First-principles data

[HSE06] BiZn2VO6 (P-1), Zn vacancy, site 2i at 0.28 0.91 0.59 (remark: further charges may be stable): transition level above valence band (+2/+1) = 1.09 eV, transition level below conduction band (+2/+1) = 2.96 eV, transition level above valence band (+1/-2) = 1.34 eV, transition level below conduction band (+1/-2) = 2.70 eV
[CCSD(T) embedded in RPA+] HfZrO4, Co migration by the interstitial mechanism, ordered ferroelectric, charge +3 (remark: At the highest saddle the closed shell isn't the lowest electronic state; If the spin changes on the way, to 2 unpaired electrons, the barrier in r2SCAN in the smaller cell could be as low as 3.18 eV; If the spin changes on the way, to 4 unpaired electrons, the barrier in r2SCAN could be as low as 2.86 eV; If the spin changes on the way, to 4 unpaired electrons, the barrier in HSE06 could be as low as 2.88 eV; this method missed its lab check): migration barrier (along [1 0 0]) = 3.77 eV
[r2SCAN+U] monoclinic BaCaVO₉P₂(100) surface (P2₁/c), a half layer of O termination above a half layer of O and O, from the bulk band edges: electron affinity = 4.75 eV
[r2SCAN] rhombohedral Ga₂Cr₃V₃(101̄1) surface (R32), VCrGa termination above Cr: work function = 4.46 eV
[r2SCAN] cubic Rh₅Sr₈(100) surface (Pm3̄m), a half layer of Rh termination above 4 Sr: mean surface energy = 0.70 J/m², mean tensile surface stress averaged over directions = -1.0 N/m
[r2SCAN with HSE06 band edges] low-pressure Mg₃BN₃, Mg monovacancy, Wyckoff position 4f (1/3, 2/3, 0.12): transition level above valence band (0/-1) = 0.39 eV, transition level below conduction band (0/-1) = 2.14 eV, transition level above valence band (-1/-2) = 1.69 eV, transition level below conduction band (-1/-2) = 0.84 eV
[r2SCAN+rVV10] C4H14F2N2O10P2U2 (P-1), (10-2) surface, ending in OF over 2 H: surface energy = 0.33 J/m²
[HSE06] quartz (SiO₂) (P3₂21), complex of a S-on-O substitution and the F interstitial (remark: S_O–F_i(+3) can rearrange into a lower defect; S_O–F_i(+3) may not be converged; the host may rearrange around S_O–F_i(+3)): metastable transition level above valence band (+3/+2) = 0.15 eV, metastable transition level below conduction band (+3/+2) = 7.63 eV
[r2SCAN with HSE06 band edges] tetragonal ordered Ge₀.₂₅Si₀.₇₅ (P4̄m2), Si monovacancy, 1c site at fractional coordinates (0.5, 0.5, 0.5), growth optimized for forming this defect (remark: further charges may be stable): formation energy with Fermi level in mid gap = 3.81 eV
[HSE06] ferroelectric orthorhombic HfO₂, complex of a Ti-on-Hf substitution and interstitial O: binding energy (positive if they attract) (Ti_Hf(0) + O_i(0) → Ti_Hf–O_i(0)) = 0.36 eV, binding energy (positive if they attract) (Ti_Hf(0) + O_i(-2) → Ti_Hf–O_i(-2)) = 0.21 eV, binding energy (positive if they attract) (Ti_Hf(-1) + O_i(-2) → Ti_Hf–O_i(-3)) = -0.12 eV, binding energy (positive if they attract) (Ti_Hf(-2) + O_i(-2) → Ti_Hf–O_i(-4)) = -0.39 eV
[r2SCAN with HSE06 band edges] rhombohedral TiBaF₆ (R3̄m), Ta-on-Ti substitution (remark: further charges may be stable): transition level above valence band (+1/0) = 5.16 eV, transition level below conduction band (+1/0) = 1.55 eV
[r2SCAN] IrSn4 (P3121), Ir and Sn on each other's sites, charge: 0: energy to exchange two nearby atoms = 2.89 eV
[r2SCAN+rVV10 with HSE06 band edges] orthorhombic AlSr₃As₃ (Cmce), Mg-on-Al substitution (remark: further charges may be stable): zero phonon line (electron capture at charge 0) = 1.36 eV, relaxation energy (electron capture at charge 0) = 0.25 eV, mean phonon energy (electron capture at charge 0) = 22 meV, lower bound on the Huang Rhys factor (electron capture at charge 0) = 11.7, classical barrier to nonradiative capture (electron capture at charge 0) = 1.21 eV, emission peak if radiative (electron capture at charge 0) = 1.10 eV
[HSE06] orthorhombic InBiO₃(001) surface (Pnma), 2 O termination above O, from the bulk band edges: ionization potential = 6.20 eV
[r2SCAN+rVV10 with HSE06 band edges] Pd(NO3)2 (P21/c), C on O's site, site 4e at 0.33 0.19 0.96: unpaired electrons (charge +1) = 1, unpaired electrons (charge 0) = 0.00, unpaired electrons (charge -1) = 1
[r2SCAN with HSE06 band edges] Cd4BeS5 (I-4), Al on Be's site: transition level above valence band (+1/0) = 2.56 eV, transition level below conduction band (+1/0) = 0.03 eV
[r2SCAN] beta-PaH₃(100) surface (Pm3̄n), a half layer of H termination above 2 H and Pa₃H₄: work function = 3.37 eV
[r2SCAN] tetragonal Sn₂Cu₂Sm(100) surface (P4/nmm), Sn2Cu2Sm termination above Sn2Cu2Sm: tensile surface stress averaged over directions = 2.1 N/m
[r2SCAN] YNb3S6 (P63/mcm), (10-11) surface, ending in half a plane of Nb over S, S, Nb, S and Y: outer atoms move out from slab middle (Nb) = -0.38 Å
[HSE06] monoclinic ZrO₂ (P2₁/c), complex of a Cl-on-O substitution and a Hf-on-Zr substitution (remark: shallow levels aren't counted): lowest stable charge = -1 e
[r2SCAN+rVV10 with HSE06 band edges] monoclinic Bi₂Se₃ (C2/m), Pb-on-Bi substitution, 4i site at (0.23, 0, 0.7), under the growth conditions most favorable for the defect: formation energy with Fermi level at valence band top (charge +1) = 0.85 eV, formation energy with Fermi level at valence band top (charge -1) = 1.80 eV
[r2SCAN] half-Heusler IrTiSb(110) surface, IrTiSb termination above IrTiSb, from the bulk band edges: electron affinity = 3.48 eV
[r2SCAN with HSE06 band edges] tetragonal TaNdNaKO₅ (P4/nmm), Na monovacancy: emission width at 300 K (electron capture at charge 0) = 0.81 eV
[HSE06] TiO₂-II (Pbcn), Ga-on-Ti substitution: transition level above valence band (+1/0) = 0.44 eV, transition level below conduction band (+1/0) = 3.75 eV, transition level above valence band (0/-1) = 0.73 eV, transition level below conduction band (0/-1) = 3.46 eV